First-principles data

the cesium calcium tin bromide Cs<sub>3</sub>CaSn<sub>2</sub>Br<sub>9</sub> in P-3c1, #165 was studied in r2SCAN+rVV10, where its ΔE<sub>f</sub> equals -1.64 eV atom⁻¹.

Within the study of adsorption in BEEF-vdW (on RPBE's structures), the (10-10) facet of zirconium aluminum nitride Zr<sub>5</sub>Al<sub>3</sub>N in P6<sub>3</sub>/mcm, #193 is found to have a BEEF-vdW ensemble uncertainty in the H adsorption energy of 0.08 eV.

L12 Pt<sub>3</sub>Zn in Pm-3m, #221 was studied in r2SCAN, where its shear elastic modulus equals 72 GPa and its tensile modulus equals 196 GPa.

Within r2SCAN+rVV10, InGa<sub>3</sub>Sb<sub>3</sub>As in P3m1, #156 is found to have a mass per unit volume of 5.60 g cm⁻³, a signed distance to the hull of all other phases (positive above) of 28 meV/atom and a cohesive energy per atom of 3.13 eV atom⁻¹.